Au3Cu3Sb2 (Pmm2)
functional: DFT-LDA
ΔH<sub>f</sub>: 0.1 eV/atom

Al2AsSb (R3m)
functional: DFT (PBE)
remark: without LO-TO splitting
highest-frequency Γ mode without LO–TO splitting: 346 1/cm

Al2 Ba1 Ge2 La1 (Pmm2)
functional: r2SCAN meta-GGA
density of states within about 0.2 eV of the Fermi energy: 0.372 states/eV per atom

ordered W<sub>0.5</sub>Mo<sub>0.5</sub>S<sub>2</sub>, sheet
functional: DFT (PBEsol)
E<sub>vac</sub> − E<sub>VBM</sub>: 5.9 eV

In5ScN6 (P31m)
functional: PET-OMat-S+D3(BJ) (machine-learned potential)
stiffness matrix element C44: 51.81 GPa

zinc-blende CdS (F-43m), -3% biaxial strain in the (111) plane
functional: SevenNet-l3i5 (machine-learned potential)
elastic strain energy: 12.80 meV per atom
mean in-plane stress (negative in compression): -2.652 GPa

InGaPSb (R3m), +0.75% biaxial strain in the (0001) plane
functional: MACE-MPA-0 (machine-learned potential)
remark: without LO-TO splitting
highest-frequency Γ mode without LO–TO splitting: 316 1/cm

As1 Ga1 In1 N1 (I2<sub>1</sub>2<sub>1</sub>2<sub>1</sub>)
functional: DFT (PBE)
ΔH<sub>f</sub>: 0.0 eV/atom